Simulation summary

## K$_{4}$I$_{2}$O$_{9}$ (P6$_{3}$/mmc, hexagonal)
HSE06 results
electronic permittivity: 2.53
refractive index: 1.59
birefringence: 0.059
reflectance below the gap: 0.052
electronic polarisability: 20.7 Å³ per formula unit

## Ca$_{5}$(PO$_{4}$)$_{3}$Cl (P6$_{3}$/m, hexagonal)
r²SCAN results
electronic permittivity: 2.88
ionic permittivity: 8.62
refractive index: 1.70
birefringence: 0.007
reflectance below the gap: 0.067
electronic polarisability: 25.1 Å³ per formula unit
experiment: refractive index = 1.6675 (chlorapatite, hexagonal, at 589 nm, along c, synthetic); Ca5(PO4)3Cl (chlorapatite): size of the birefringence = 0.001

## ZrNF (R$\bar{3}$m, rhombohedral)
r²SCAN results
electronic permittivity: 5.45
ionic permittivity: 16.0
refractive index: 2.34
birefringence: 0.388
reflectance below the gap: 0.160
electronic polarisability: 5.04 Å³ per formula unit

## ZnSe (R3m, rhombohedral)
HSE06 results
electronic permittivity: 5.97
refractive index: 2.44
birefringence: 0.017
reflectance below the gap: 0.176
electronic polarisability: 6.77 Å³ per formula unit
experiment: ZnSe (F-43m): electronic permittivity = 5.7; ZnSe (cubic, F-43m): refractive index = 2.6 (single crystal, at 633 nm)

## C4H6FO6Tb (C2/m)
HSE06 results
electronic permittivity: 2.51
refractive index: 1.59
birefringence: 0.169
reflectance below the gap: 0.051
electronic polarisability: 13.6 Å³ per formula unit

## BaSnSi2O6 (Cmcm)
HSE06 results
electronic permittivity: 3.19
refractive index: 1.79
birefringence: 0.062
reflectance below the gap: 0.080
electronic polarisability: 15.2 Å³ per formula unit

## In$_{4}$As$_{3}$P (Pmm2, orthorhombic)
r2SCAN and r2SCAN+rVV10 results
electronic permittivity: 12.1
ionic permittivity: 2.88
refractive index: 3.48
birefringence: 0.019
reflectance below the gap: 0.306
electronic polarisability: 41.2 Å³ per formula unit

## RbAlF$_{4}$ (P4/mmm, tetragonal)
r²SCAN results
electronic permittivity: 2.00
ionic permittivity: 4.62
refractive index: 1.41
birefringence: 0.012
reflectance below the gap: 0.029
electronic polarisability: 5.00 Å³ per formula unit

## Ba$_{3}$GeO$_{5}$ (I4/mcm, tetragonal)
HSE06 results
electronic permittivity: 3.52
refractive index: 1.88
birefringence: 0.001
reflectance below the gap: 0.093
electronic polarisability: 17.0 Å³ per formula unit
experiment: Ba3GeO5 (tetragonal): refractive index = 1.91 (at 589 nm, greatest principal value)

## Ag$_{2}$MgTiSe$_{4}$ (I$\bar{4}$, tetragonal)
HSE06 results
electronic permittivity: 6.64
refractive index: 2.58
birefringence: 0.078
reflectance below the gap: 0.194
electronic polarisability: 32.0 Å³ per formula unit

## polar orthorhombic ZrO$_{2}$
HSE06 results
electronic permittivity: 4.70
refractive index: 2.17
birefringence: 0.060
reflectance below the gap: 0.136
electronic polarisability: 4.51 Å³ per formula unit
experiment: ZrO2 (phase not stated): electronic permittivity = 4.8 (refractive index squared), refractive index = 2.13, size of the birefringence = 0.07

## Li$_{2}$TeS$_{3}$ (P2$_{1}$/c, monoclinic)
HSE06 results
electronic permittivity: 6.42
refractive index: 2.53
birefringence: 0.335
reflectance below the gap: 0.188
electronic polarisability: 19.0 Å³ per formula unit

## PbFe3(PO4)(SO4)(OH)6 (R3m)
HSE06 results
electronic permittivity: 3.51
refractive index: 1.87
birefringence: 0.011
reflectance below the gap: 0.092
electronic polarisability: 28.2 Å³ per formula unit
experiment: refractive index = 1.93 (corkite, at 589 nm, in the basal plane)

## InAlF$_{4}$ (C2/c, monoclinic)
r²SCAN results
remark: has imaginary modes
electronic permittivity: 3.30
refractive index: 1.82
birefringence: 0.298
reflectance below the gap: 0.084
electronic polarisability: 8.33 Å³ per formula unit
highest polar longitudinal frequency: 757 cm-1

## Sr$_{2}$ZnSnO$_{5}$ (Cmc2$_{1}$, orthorhombic)
HSE06 results
electronic permittivity: 3.68
refractive index: 1.92
birefringence: 0.101
reflectance below the gap: 0.099
electronic polarisability: 13.9 Å³ per formula unit

## CaAlTaO$_{5}$ (C2/c, monoclinic)
r²SCAN results
electronic permittivity: 3.66
ionic permittivity: 23.7
refractive index: 1.91
birefringence: 0.065
reflectance below the gap: 0.098
electronic polarisability: 11.3 Å³ per formula unit

## Ge(PO$_{4}$)F (Pnma, orthorhombic)
HSE06 results
electronic permittivity: 2.71
refractive index: 1.65
birefringence: 0.067
reflectance below the gap: 0.060
electronic polarisability: 6.64 Å³ per formula unit

## ZnFeO(PO$_{4}$) (Cc, monoclinic)
r2SCAN+U and HSE06 results
electronic permittivity: 3.56
ionic permittivity: 12.5
refractive index: 1.89
birefringence: 0.241
reflectance below the gap: 0.094
electronic polarisability: 10.2 Å³ per formula unit

## Cu$_{2}$InGaS$_{4}$ (I$\bar{4}$, tetragonal)
r²SCAN results
electronic permittivity: 7.88
ionic permittivity: 2.65
refractive index: 2.81
birefringence: 0.015
reflectance below the gap: 0.225
electronic polarisability: 26.4 Å³ per formula unit

## β-GaO(OH) (Pmn21)
HSE06 results
electronic permittivity: 3.52
refractive index: 1.88
birefringence: 0.013
reflectance below the gap: 0.093
electronic polarisability: 3.43 Å³ per formula unit
experiment: GaO(OH) (orthorhombic, Pnma): refractive index = 1.84 (single value)

## α-PbO2-type MgF$_{2}$
r²SCAN results
electronic permittivity: 1.97
ionic permittivity: 3.44
refractive index: 1.40
birefringence: 0.009
reflectance below the gap: 0.028
electronic polarisability: 1.87 Å³ per formula unit
experiment: MgF2 (P42/mnm): size of the birefringence = 0.012 (single crystal, at 589.3 nm); MgF2 (rutile, P42/mnm): electronic permittivity = 1.9; MgF2 (tetragonal, P42/mnm): refractive index = 1.38 (anisotropic)

## SrMgB$_{2}$O$_{5}$ (P2$_{1}$/c, monoclinic)
HSE06 results
electronic permittivity: 2.70
refractive index: 1.64
birefringence: 0.081
reflectance below the gap: 0.059
electronic polarisability: 8.73 Å³ per formula unit

## NaCaIrH$_{6}$ (F$\bar{4}$3m, cubic)
HSE06 results
electronic permittivity: 3.58
refractive index: 1.89
birefringence: 0.000
reflectance below the gap: 0.095
electronic polarisability: 10.2 Å³ per formula unit

## Ag$_{3}$VSeS$_{3}$ (R3m, rhombohedral)
r2SCAN and r2SCAN+rVV10 results
electronic permittivity: 5.69
ionic permittivity: 0.50
refractive index: 2.39
birefringence: 0.059
reflectance below the gap: 0.168
electronic polarisability: 30.7 Å³ per formula unit

## Sr$_{4}$CuZnW$_{2}$O$_{12}$ (P4/m, tetragonal)
HSE06 results
electronic permittivity: 4.28
refractive index: 2.07
birefringence: 0.042
reflectance below the gap: 0.121
electronic polarisability: 31.0 Å³ per formula unit

## Tl$_{2}$S$_{5}$ (P2$_{1}$2$_{1}$2$_{1}$, orthorhombic)
r2SCAN and r2SCAN+rVV10 results
electronic permittivity: 6.73
ionic permittivity: 8.99
refractive index: 2.59
birefringence: 0.122
reflectance below the gap: 0.197
electronic polarisability: 28.2 Å³ per formula unit

## Ag2GaAlO4 (P-3m1)
HSE06 results
electronic permittivity: 4.98
refractive index: 2.23
birefringence: 0.088
reflectance below the gap: 0.145
electronic polarisability: 12.5 Å³ per formula unit

## Ba$_{2}$Fe$_{2}$O$_{5}$ (Imma, orthorhombic)
r2SCAN+U and HSE06 results
electronic permittivity: 4.75
ionic permittivity: 22.8
refractive index: 2.18
birefringence: 0.043
reflectance below the gap: 0.138
electronic polarisability: 17.6 Å³ per formula unit

## KCuO (I4/mmm, tetragonal)
HSE06 results
electronic permittivity: 3.22
refractive index: 1.80
birefringence: 0.146
reflectance below the gap: 0.081
electronic polarisability: 5.96 Å³ per formula unit

## double perovskite ReCoCa2O6
HSE06 results
electronic permittivity: 5.12
refractive index: 2.26
birefringence: 0.056
reflectance below the gap: 0.150
electronic polarisability: 16.0 Å³ per formula unit

## Zn$_{2}$Mo$_{3}$O$_{8}$ (P6$_{3}$mc, hexagonal)
HSE06 results
electronic permittivity: 5.68
refractive index: 2.38
birefringence: 0.513
reflectance below the gap: 0.167
electronic polarisability: 20.8 Å³ per formula unit

## Pr2O2(CN2) (P-3m1)
HSE06 results
electronic permittivity: 3.74
refractive index: 1.93
birefringence: 0.274
reflectance below the gap: 0.101
electronic polarisability: 12.9 Å³ per formula unit